DFT results

crystal  space group  case  theory  energy of substitution [eV]
MoVNb2  F-43m  point defect Zr_V, on 1 of 8 sublattice sites  DFT (PBEsol)  0.45